First-principles data

We ran r2SCAN+rVV10 on GaN, layered hexagonal, buckling suppressed by constraint, Sc dopant on 8.33% of cation sites (epitaxial constraint: wurtzite-phase (0001), biaxial strain 0%, single quasirandom configuration, Ga44Sc4N48) (remark: not checked against measurements) and found that its a is 3.205 Å and its cell parameter c is 5.017 Å.

We ran LDA on polar orthorhombic (Pca21) Hf0.5Zr0.5O2 with Ti on 6.25% of the cation sites ((111) epitaxial film, -1% biaxial strain, alloy modeled by one Hf15Zr15Ti2O64 SQS) (remark: not checked against measurements) and found that its a is 5.163 Å, its lattice parameter b is 4.957 Å and its cell parameter c is 4.980 Å.

We ran HSE06 on wz-Al0.75Sc0.25N with a cation-site Gd concentration of 4.17% (fully relaxed, single Al34Sc12Gd2N48 SQS) (remark: not checked against measurements) and found that its a is 3.252 Å and its cell parameter c is 5.032 Å.

When rutile TiO2 with 1 Ti replaced by Si in a supercell of 16 formula units (stress-free, space group Fmmm, the ideal rutile cell's axes a ≤ b) is calculated with LDA (remark: not checked against measurements), the lattice constant a is 4.529 Å, the b is 4.529 Å, the unit-cell edge length c is 2.907 Å, the volume per f.u. is 29.81 Å³ and the maximum lattice angle deviation from 90° is 0.1 °.

When wurtzite-structure AlN containing 8.33 at.% lithium and 8.33 at.% vanadium relative to total cations (fully relaxed, single Al40Li4V4N48 SQS) is calculated with r2SCAN (remark: not checked against measurements; only r2SCAN+rVV10 found the lowest electronic state), the a is 3.139 Å and the cell parameter c is 4.950 Å.

We ran r2SCAN on the disordered fcc Ir0.833Ru0.167 alloy and found that its a is 3.834 Å, its average Ir-Ir bond length is 2.715 Å, its Ir-Ru bond length (average) is 2.704 Å and its average Ru-Ru bond length is 2.683 Å.

We ran LDA on Be-substituted rocksalt MgO (1 Be_Mg per 16-f.u. cell) ((111) film at +1% biaxial strain, space group Cm, pseudocubic axes a ≤ b ≤ c) (remark: not checked against measurements) and found that its lattice constant a is 4.169 Å, its b is 4.170 Å, its unit-cell edge length c is 4.170 Å, its volume per f.u. is 18.12 Å³ and its maximum lattice angle deviation from 90° is 0.7 °.

When wurtzite-structure GaN with 6.25% cation-site occupancy by silicon and 2.08% charge-compensating metal-site vacancies (fully relaxed, single Ga44Si3N48 SQS) is calculated with r2SCAN+rVV10 (remark: not checked against measurements), the a is 3.161 Å and the cell parameter c is 5.154 Å.

We ran r2SCAN+rVV10 on ZrO2:(Sc,Ta) in the polar Pca2₁ phase, on 6.25% and 6.25% of cation sites respectively (fully relaxed, single Zr28Sc2Ta2O64 SQS) (remark: not checked against measurements) and found that its a is 5.258 Å, its lattice parameter b is 5.044 Å and its cell parameter c is 5.070 Å.

When Ruddlesden-Popper Sr2TiO4 with 2 Al for Ti and 1 O vacancy in 4 formula units (lowest arrangement found, stress-free, space group Cmmm, the ideal Ruddlesden-Popper cell's axes a ≤ b) is calculated with LDA (remark: not checked against measurements), the lattice constant a is 3.814 Å, the b is 3.816 Å, the unit-cell edge length c is 12.195 Å, the volume per f.u. is 88.74 Å³ and the ⟨B–X–B⟩ angle (B = octahedral cation, X = bridging anion) is 180.0 °.

When a random fcc Au0.917Sn0.083 alloy is calculated with r2SCAN, the a is 4.160 Å, the average Au-Au bond length is 2.937 Å, the Au-Sn bond length (average) is 2.964 Å and the average Sn-Sn bond length is 3.144 Å.

When wz-AlN with a cation-site Gd concentration of 16.7% ((0001) epitaxial film, 0% biaxial strain, alloy modeled by one Al40Gd8N48 SQS) is calculated with r2SCAN+rVV10 (remark: not checked against measurements), the a is 3.227 Å and the cell parameter c is 5.106 Å.

When wurtzite-structure Al0.67Sc0.33N containing 2.08 at.% zinc and 2.08 at.% titanium relative to total cations (fully relaxed, single Al30Sc16TiZnN48 SQS) is calculated with LDA (remark: not checked against measurements), the a is 3.255 Å and the cell parameter c is 4.907 Å.

When wz-Ga0.75Sc0.25N with a cation-site Y concentration of 16.7% (fully relaxed, single Ga28Sc12Y8N48 SQS) is calculated with LDA (remark: not checked against measurements), the a is 3.363 Å and the cell parameter c is 5.132 Å.

When the rock-salt phase of GaN containing 4.17 at.% Be (cation basis) and 4.17 at.% O (anion basis) (fully relaxed, single Ga46Be2N46O2 SQS) is calculated with r2SCAN+rVV10 (remark: not checked against measurements), the a is 4.206 Å.

When polar Pca2₁ HfO2 containing Sc on 6.25% of cation sites together with compensating O-site vacancies on 1.56% of O sites ((111) epitaxial film, -3% biaxial strain, alloy modeled by one Hf30Sc2O63 SQS) is calculated with LDA (remark: not checked against measurements), the a is 5.105 Å, the lattice parameter b is 4.922 Å and the cell parameter c is 4.972 Å.